{"formula": "In-Ga-Zn oxide (amorphous, 2:1:3 metal atomic ratio)", "case": "Zn atom (bonded to 3 O; 3.95 Å from the defect) at an O vacancy with one H 2.2 Å away (charge -1; as H on metal; the missing O was bonded to 1 Ga and 2 Zn; the metals nearest to the vacant site are In at 1.6 Å, In at 1.8 Å, Ga at 2.5 Å, Zn at 2.6 Å and Zn at 3.2 Å)", "xc": "LAK on r²SCAN geometries", "remark": "such values missed their lab check; a learned potential made the glass; the structure isn't a minimum in HSE06; metals trap two of the electrons, and in HSE06 such forms are almost never as stable as charge +1; includes a lasting rearrangement of the glass", "QCC C_Q for Zn-67 [MHz]": 51.7}
{"formula": "bare α-Al2O3(1-102)", "case": "ordered monolayer of the sulfonic acid C4H10O3S (R-SO3H → RSO3* + H*, R = butyl, H* on a surface anion), 2.74 molecules per nm², 2 per cell", "xc": "rev-vdW-DF2", "remark": "this kind of calculation missed its lab check", "molecular layer thickness, taken as the vertical distance from the uncoated surface's top atom to the layer's top atom, H not counted [Å]": 5.0}
{"formula": "bare MgO(100)", "case": "band of the rock of CH3 bonded to N (the 3rd highest in wavenumber of 3 such; 2 modes per cell) at the reacting site after the step SiMe3(NMe2) → SiMe3* + NMe2*, 1.4 nm² cell", "xc": "r²SCAN+rVV10", "remark": "such values missed their lab check in r2SCAN+rVV10; the product may have lower forms", "ω_harm (lowest mode of the band) [1/cm]": 1076, "highest harmonic normal-mode frequency within the band [1/cm]": 1097}
{"formula": "rutile tin(IV) oxide", "sg": "#136", "case": "Sc_Sn, charge +1, spin 1, about C2v symmetry, nucleus: Sn with 6 O at 2.01 to 2.18 Å, 2.18 Å from the atom with the most spin, mean of 2 alike", "xc": "DD-PBE0 on HSE06 geometries", "remark": "the isotropic part lacks core polarization", "¹¹⁹Sn isotropic hyperfine parameter [MHz]": 54.5, "¹¹⁹Sn dipolar hyperfine coupling T (A∥ = a_iso + 2T) [MHz]": 2.78}
{"formula": "monoclinic ZrO₂, space group P21/c, with Ce substituted on 12.5% of the cation sublattice", "case": "clamped to the polar phase's (001) plane at 0% biaxial strain, in its own lowest orientation, one quasi-random Zr28Ce4O64 cell", "xc": "r2SCAN", "remark": "not checked against measurements", "energy relative to the polar orthorhombic Pca2_1 film [meV per formula unit]": -16.6}
{"formula": "monoclinic HfO₂(001) after amination, bearing bridging NH₂ at 3.8 nm⁻² and bridging OH at 3.8 nm⁻²", "case": "band of the N-H stretch of NH bonded to three Hf (one mode per cell) at the reacting site after the step N-H* + HfCl4 → N-HfCl3* + HCl, 1.1 nm² cell", "xc": "PBEsol", "remark": "not checked against measurements; the product may have lower forms", "infrared intensity per cell for polarization perpendicular to the surface [km/mol]": 0.1}
{"formula": "α-cristobalite SiO₂(101) with a single-silanol density of 4.9 nm⁻²", "case": "band of the O-H stretch of hydrogen-bonded OH bonded to Mo (one mode per cell) at the reacting site after the step O-MoCl3(OH)* + H2O → O-MoCl2(OH)2* + HCl (earlier: MoCl5 binds at O-H and loses Cl as HCl, then H2O replaces the grafted group's Cl with OH, releasing HCl), 1.6 nm² cell", "xc": "rev-vdW-DF2", "remark": "not checked against measurements; the product may have lower forms", "infrared intensity per cell for polarization perpendicular to the surface [km/mol]": 120}
{"formula": "hafnium zirconate", "sg": "#7", "case": "(Ta_Hf–Hᵢ) defect complex, net spin 0 μB at charge +2 and 1 μB at charge +1", "xc": "DD-r²SCAN", "remark": "one charge is never the lowest (negative U); the pair isn't bound at some charges; from an extrapolated curve; such barriers missed their lab check, and real ones can be far lower", "classical electron capture barrier at charge +2 from the configuration coordinate diagram [eV]": 0.12}
{"formula": "wurtzite GaN", "sg": "P63mc", "case": "B on Ga's site next to Li on Ga's site, net spin 0 μB at charge 0 and 1 μB at charge -1", "xc": "DD-r²SCAN", "remark": "the same atoms are lower as another defect; a lower electronic state was found; the carrier changes its orbital on the way; one vibration describes it poorly; from an extrapolated curve; such barriers missed their lab check, and real ones can be far lower", "classical electron capture barrier at charge 0 from the configuration coordinate diagram [eV]": 0.04}
{"formula": "β-trisilicon tetranitride", "case": "(Mg_Si–Ti_Si) defect complex, net spin 0 μB at charge -2 and 1 μB at charge -3", "xc": "DD-r²SCAN", "remark": "the pair isn't bound at some charges; such values missed their lab check", "Franck–Condon energy E_FC in final charge state -2, from the ground-state geometry of initial charge state -3 [eV]": 0.79, "S_HR in charge state -2, from the geometry of charge state -3": 9.8, "effective phonon frequency ħΩ for charge state -2 in the -2/-3 configuration coordinate diagram [meV]": 70, "Franck–Condon energy E_FC in final charge state -3, from the ground-state geometry of initial charge state -2 [eV]": 0.77, "S_HR in charge state -3, from the geometry of charge state -2": 10, "effective phonon frequency ħΩ for charge state -3 in the -2/-3 configuration coordinate diagram [meV]": 67}
{"formula": "palladium in place of an tungsten atom in amorphous W₆₄B₂₀N₁₆", "case": "mean over sites", "xc": "r2SCAN", "remark": "not checked against measurements; a learned potential made the glass; sites were chosen for an easy hop of the host's atom", "E_b(solute–V_W), neighbouring pair, positive for attraction [eV]": 0.34, "ΔE‡ for the hop into a neighboring W vacancy [eV]": 0.36, "ΔQ relative to W self-diffusion (ΔE_m − E_b, vacancy mechanism, E_b > 0 for attraction) [eV]": -0.86}
{"formula": "PH₃ adsorbed on the clean Ru(101̄0) surface", "case": "coverage 1.09 per nm², reacted: split into PH (on Ru) and 2 × H (on Ru), 2 P-H bonds opened", "xc": "r²SCAN+rVV10", "remark": "this method missed its lab check; other products may be lower", "reactive adsorption energy relative to the gas-phase molecule (negative = exothermic) [eV]": -4.07}
{"formula": "regular Si-Si bond with added H and F near the interface of SiO2 on Si(001) (model 3)", "case": "1.6 Å into the Si from interface 1", "xc": "TASK", "remark": "one site in one model; one charge is only metastable; the defect moves or rebonds away from this site; its depth differs with its charge; the same calculation in HSE06 missed its lab check", "E_t − E_v (+1/0), Si [eV]": -0.46}
{"formula": "appearance of H⁺ from gaseous AsH₂(NiPr₂) under electron impact (co-products: AsH(NiPr₂) + 2 e⁻)", "xc": "r²SCAN-D4//ωB97X-D3(BJ)", "remark": "not checked against measurements", "reaction threshold energy from thermochemistry at 0 K [eV]": 16.24}
{"formula": "amorphous Ga2O3", "case": "Ga atom (bonded to 5 O; to 4 O without the defect; 3.55 Å from the defect) at an O vacancy with one H 2.9 Å away (charge -1; as H on metal; the missing O was bonded to 3 Ga; the metals nearest to the vacant site are Ga at 1.3 Å, Ga at 1.6 Å, Ga at 2.6 Å, Ga at 3.5 Å and Ga at 3.5 Å)", "xc": "r2SCAN", "remark": "such values missed their lab check; a learned potential made the glass; metals trap two of the electrons", "⁷¹Ga C_Q [MHz]": 31.5, "EFG tensor asymmetry": 0.29}
{"formula": "isolated Mg(ads) at step B (triangular microfacet) of Rh(111)", "xc": "transition-state theory on PBEsol", "remark": "the same calculation in r2SCAN+rVV10 missed its lab check on barriers; only a scale, as the barrier is under 3 kT", "terrace hopping rate per path at 100 °C [s⁻¹]": 1.9e+11, "terrace hopping rate per path at 250 °C [s⁻¹]": 4e+11, "terrace hopping rate per path at 400 °C [s⁻¹]": 6.1e+11}
{"formula": "decomposition of chemisorbed or physisorbed CH₃CH(CH₃)NCHCNCH(CH₃)CH₃ to surface-bound CH₃CH(CH₃)NCHCNC(CH₃)CH₃ and H on Co/Si-terminated CoSi₂(110)", "xc": "rev-vdW-DF2", "remark": "not checked against measurements", "reaction energy at infinite separation of the adsorbed species [eV]": 0.36}
{"formula": "GeSe in non-crystalline form", "case": "reaction Ge-Se + CH3OH → Ge-OCH3 + H-Se of one molecule with one Ge-Se bond, at one 2.36 Å bond picked for a low transition state, with the attacked Ge bonded to 4 Se, and the leaving Se to 2 Ge at an angle of 97° to the bond, with the molecule beside it, before it reacts", "xc": "r²SCAN+rVV10", "remark": "a learned potential made the glass", "distance between the attacked Ge and the leaving Se [Å]": 2.35, "separation between the Ge under attack and the incoming molecule's O [Å]": 3.68, "r(O_mol···H_transferred) [Å]": 0.98, "distance between the leaving Se and the transferred H [Å]": 3.99}
{"formula": "AlN", "sg": "P63mc", "case": "Cr on Al's site at the threading screw (c-type) dislocation, Burgers vector [0001], line along [0001], lowest core structure found, one defect per 10.0 Å of line", "xc": "dielectric-dependent r²SCAN hybrid on r²SCAN geometries", "remark": "the same calculation in r2SCAN missed its lab check in Si", "dislocation binding energy with the Fermi level at the middle of the band gap, positive if attractive, defect charge 0 in the bulk and -1 at the dislocation core [eV]": 2.22}
{"formula": "fivefold-coordinated site on the α-AlF₃ (011̄2) surface", "case": "ligand transfer F* + SiCl4 → Cl* + SiFCl3, which hands Cl to a top Al atom (originally bonded to 5 F; already with 1 Cl in place of as many F), 1.92 nm² cell", "xc": "r²SCAN+rVV10", "remark": "other bonds change too; the ligand ends on another atom", "zero-point contribution to the reaction energy with reactants and products both at infinite separation [eV]": 0.00}
{"formula": "Si(111) with one H bonded to every outermost Si atom", "case": "etch step (*Si)SiI3 + I(g) → *Si• + SiI4(g) (I• breaking the last Si-Si back bond; once the site has reacted with 2 HI), 1.15 nm² cell", "xc": "r²SCAN+rVV10", "remark": "without the halogen atom's spin-orbit coupling", "ZPE correction to the adsorption energy before reaction [eV]": 0.01}
{"formula": "C on O's site with added H near the interface of amorphous Al2O3 on β-Ga2O3(-201)", "case": "0.8 Å into the β-Ga2O3 from interface 1", "xc": "HSE06", "remark": "one site in one model; the passivant doesn't stay bonded at the defect", "total spin magnetisation in charge state +4 [Bohr magnetons]": 1, "largest atomic Hirshfeld spin population, on C, charge state +4 [Bohr magnetons]": 0.35}
{"formula": "isolated Sn(ads) at step B (triangular microfacet) of Pd(111)", "xc": "transition-state theory on PBEsol", "remark": "the same calculation in r2SCAN+rVV10 missed its lab check on barriers; the program warned about an electronic state", "k_hop,down per path (T = 25 °C) [s⁻¹]": 5.9, "k_hop,down per path (T = 100 °C) [s⁻¹]": 1200, "k_hop,down per path (T = 250 °C) [s⁻¹]": 500000, "k_hop,down per path (T = 400 °C) [s⁻¹]": 1.4e+07}
{"formula": "In-Ga-Zn oxide (amorphous, 1:2:1 metal atomic ratio)", "case": "Zn atom (neighbours O at 1.92, 1.93 and 2.06 Å; H at 1.65 Å; nearest metal Zn at 2.92 Å; 1.65 Å from the defect) at interstitial H (charge -1; as H on metal; nearest metals Zn at 1.6 Å, Ga at 1.8 Å, Ga at 2.6 Å, Ga at 3.2 Å and In at 3.2 Å)", "xc": "HSE06 on r²SCAN geometries", "remark": "such values missed their lab check; a learned potential made the glass; usually not the lowest form at this charge; includes a lasting rearrangement of the glass", "QCC C_Q for Zn-67 [MHz]": 28.8, "EFG tensor asymmetry": 0.64}
{"formula": "ZrO₂ (polar orthorhombic Pca2₁) doped with Ga on 6.25% of the cation sublattice and charge-balanced by vacancies on 1.56% of O sites", "case": "(001) film at 0% biaxial strain, one quasi-random Zr30Ga2O63 cell, uniform polarization reversal with oxygen crossing the cation planes, through Pbcm", "xc": "r²SCAN+rVV10", "average anion displacement relative to the cations [Å]": 0.763, "mean effective charge of an anion over its switching displacement [e]": -2.01}
{"formula": "antipolar orthorhombic HfO₂ (Pbca) with 6.25% of the cations replaced by La and 3.12% of the anions by H", "case": "stress-free, one quasi-random Hf30La2O62H2 cell", "xc": "HSE06 on r²SCAN+rVV10 geometries", "remark": "not checked against measurements", "theoretical VBM–CBM gap (counting any defect levels) [eV]": 5.68}
{"formula": "fully strained Al₀.₂₅Ga₀.₇₅N epilayer on GaN(0001)", "case": "Al atom (bonded to 4 N at 1.84 to 2.21 Å; 2.7 Å from the defect's centre; 3.4 Å into the Al0.25Ga0.75N from the interface at the Ga face (0001) of GaN) at an N vacancy (charge +3; 6.1 Å into the Al0.25Ga0.75N from the interface at the Ga face (0001) of GaN) in a stack", "xc": "r²SCAN ΔSCF on HSE06 geometries", "remark": "atoms' shifts narrowly missed their lab check; one small model of the interface; the alloy is an ordered stand-in; the frozen core made Al's shifts 12% off in test molecules", "Al 2p binding energy minus its average over interior sites of the Al₀.₂₅Ga₀.₇₅N without the defect [eV]": 1.51}
{"formula": "a-SiBCN containing 8 at.% H (Si₂₈B₂₄N₅₄C₈H₁₀ cell)", "case": "one Xe atom, at one cell's bottleneck, centred 1.73 Å from the nearest atom of the undisturbed glass, closest contact Xe to H 2.35 Å", "xc": "r²SCAN+rVV10", "remark": "not checked against measurements; the glass is a bond-switching model; bonds of the glass change; what the saddle joins is unconfirmed; a structure isn't fully relaxed; the barrier is only a lower bound for its path; one of the path's saddles is unconfirmed, so the barrier may be too low; counted from a lower form of the glass", "migration energy E_m (deepest site to the peak of the lowest-barrier path across the glass) [eV]": 5.87}
{"formula": "a shorted capacitor of wurtzite Al0.67Sc0.33N (0001) on Pt(111) and under Hf-ended HfN(111)", "case": "8 cation planes thick, ordered alloy with zigzag chains of the rarer cation, fcc Pt and rock-salt HfN strained to fit the film, abrupt single-domain model, polarized toward the top interface, at the interface that the polarization points away from", "xc": "r²SCAN+rVV10", "remark": "not checked against measurements", "area-normalised count of contacts from film aluminum to electrode platinum [per nm²]": 21.7, "shortest contact distance between film Al and electrode Pt atoms [Å]": 3.00, "average Al–Pt contact length (Al in the film, Pt in the electrode) [Å]": 3.03}
{"formula": "elementary step HCOOH* → HCO* + OH* over Mo(110) at an (EtCp) precoverage of 2.3 per nm²", "case": "1.75 nm² cell", "xc": "RPBE//rev-vdW-DF2", "remark": "the clean surface's cell may differ in width", "difference in gas-referenced transition-state energy between the covered and clean surfaces (covered − clean) [eV]": 1.03}
{"formula": "HF₂⁻-mediated Si–Ge bond breaking with NH₄⁺ participation in the SiGe model compound Si(GeH₃)₂(OH)-GeH₃ in water", "case": "3 further explicit waters, etchant at 1 mol/L, its parts already together, associative path", "xc": "LC-ωPBE-D3(BJ)/SMD//B3LYP-D4", "remark": "this method missed its lab check; ωB97M-V's barriers for Ge and SiGe are far above those from measured etch rates", "Δ‡G at 25 °C (greatest increase from the reactants or any preceding local minimum) [kJ/mol]": 83.4, "log10 k (Eyring, per bond, k in s⁻¹, 25 °C, 1 M preassociated etchant)": -1.8}
{"formula": "hexagonal lanthanum sesquioxide", "sg": "#164", "case": "(Al_La–Va_O) defect complex, charge +1, spin 1/2, on the O site with 6 La at a mean 2.73 Å, about Cs symmetry, nucleus: La with 6 O at 2.32 to 2.70 Å, 4.15 Å from the atom with the most spin, mean of 2 alike", "xc": "r²SCAN on HSE06 geometries", "remark": "the isotropic part lacks core polarization", "¹³⁹La isotropic hyperfine coupling constant [MHz]": 126, "b(¹³⁹La) (A∥ = a_iso + 2b) [MHz]": 16.8}